First-principles data

- ordered Cd0.5Hg0.25Zn0.25Te [R3m]: GGA-PBEsol elastic constant C33 75.15 GPa, elastic constant C44 13.73 GPa, ν_H 0.338, polycrystalline longitudinal sound velocity 3.167 km s⁻¹, shear sound speed (polycrystalline) 1.568 km s⁻¹, θ_D^el 164.0 K
- PdCu2Sn2 [P-6m2]: DFT-LDA elastic constant C33 254.8 GPa, elastic constant C44 30.87 GPa, ν_H 0.362, polycrystalline longitudinal sound velocity 4.324 km s⁻¹, shear sound speed (polycrystalline) 2.012 km s⁻¹, θ_D^el 260.6 K
- RbBiSe2 [R-3m]: GGA-PBEsol elastic constant C33 57.92 GPa, elastic constant C44 23.38 GPa, ν_H 0.263, polycrystalline longitudinal sound velocity 3.213 km s⁻¹, shear sound speed (polycrystalline) 1.821 km s⁻¹, θ_D^el 191.2 K
- BeCdGeO4 [I-4]: GGA-PBEsol elastic constant C33 103.1 GPa, elastic constant C44 54.32 GPa, ν_H 0.307, polycrystalline longitudinal sound velocity 5.660 km s⁻¹, shear sound speed (polycrystalline) 2.989 km s⁻¹, θ_D^el 434.7 K
- Ca2Rh3Mg [R-3m]: HSE elastic constant C33 161.5 GPa, elastic constant C44 25.20 GPa, ν_H 0.333, polycrystalline longitudinal sound velocity 4.834 km s⁻¹, shear sound speed (polycrystalline) 2.421 km s⁻¹, θ_D^el 305.8 K
- Zr4Cu [I4/mmm]: GGA-PBEsol elastic constant C33 142.9 GPa, elastic constant C44 55.54 GPa, ħω_p (directional average) 3.552 eV, ω_p ∥ c 2.894 eV, product of resistivity and electron mean free path, averaged over directions 16.34 10⁻¹⁶ Ω m², resistivity–mean free path product in the basal plane 13.70 10⁻¹⁶ Ω m²
- ordered Sc0.2Al0.8N [I-4m2]: GGA-PBEsol elastic constant C33 260.9 GPa, elastic constant C44 91.46 GPa, ν_H 0.310, polycrystalline longitudinal sound velocity 9.441 km s⁻¹, shear sound speed (polycrystalline) 4.952 km s⁻¹, θ_D^el 737.5 K
- Lu4S [R-3m]: GGA-PBEsol elastic constant C33 131.7 GPa, elastic constant C44 25.30 GPa, ν_H 0.271, polycrystalline longitudinal sound velocity 3.160 km s⁻¹, shear sound speed (polycrystalline) 1.770 km s⁻¹, θ_D^el 200.8 K
- SrAgSi [P63/mmc]: GGA-PBEsol elastic constant C33 67.84 GPa, elastic constant C44 28.11 GPa, ν_H 0.303, polycrystalline longitudinal sound velocity 4.265 km s⁻¹, shear sound speed (polycrystalline) 2.269 km s⁻¹, θ_D^el 260.1 K
- ordered Ba0.5Ca0.5ZnGe [P-3m1]: GGA-PBEsol elastic constant C33 49.60 GPa, elastic constant C44 38.34 GPa, ħω_p (directional average) 1.866 eV, free-carrier plasma energy in the ab plane 2.129 eV, product of resistivity and electron mean free path, averaged over directions 62.27 10⁻¹⁶ Ω m², resistivity–mean free path product in the basal plane 49.86 10⁻¹⁶ Ω m²
- MgLiAgTiSe4 [I-4]: vdW-DF elastic constant C33 41.39 GPa, elastic constant C44 13.33 GPa, highest Gamma-point phonon wavenumber of the calculated cell 317.4 cm^-1, ν_H 0.361, polycrystalline longitudinal sound velocity 3.548 km s⁻¹, shear sound speed (polycrystalline) 1.655 km s⁻¹
- Ni2CuAl4 [I4/mmm]: HSE elastic constant C33 205.1 GPa, elastic constant C44 88.85 GPa, ν_H 0.275, polycrystalline longitudinal sound velocity 6.740 km s⁻¹, shear sound speed (polycrystalline) 3.757 km s⁻¹, θ_D^el 522.5 K